ScTiGe4, (010) thin film, approximately 9 Å thick, indexed in the ordered unit cell, with La on the outermost Sc sites by GGA-PBEsol => density of states within about 0.2 eV of the Fermi level 0.576 states/eV per atom, spin polarisation near the Fermi level -2.56 %, largest spin moment on one atom 0.081 μB